Computed values

Compound & Symmetry & Method & Resistivity temperature coefficient α at 300 K [% per K] & Resistivity ρ at T = 77 K [uOhm cm] & Electrical resistivity ρ at 300 K of a 8 nm wire oriented along the most favourable of the three axes [uOhm cm] & 300 K current-weighted mean free path of conduction electrons [nm] & Drude relaxation time at 300 K [fs] & κ_el at 300 K from the Wiedemann–Franz relation [W/(m·K)] \\
\hline
CrB-type ZrAl & Cmcm & DFT-r2SCAN & 0.36 & 4.7 & 24 & 5.0 & 8.3 & 25 \\